crystal; space group; system; method; result
SnAgCu2; Fm-3m; +2.25% biaxial strain in the (001) plane; MACE-MPA-0 (machine-learned potential); "energy relative to the unstrained cell -0.258 meV/atom; mean in-plane stress, positive in tension 0.003 GPa"
W2Se3S; -; sheet, +2% biaxial strain in its plane; PET-OMAD-S (machine-learned potential); "energy relative to the unstrained cell 11.77 meV/atom; mean in-plane stress, positive in tension 2.974 N/m"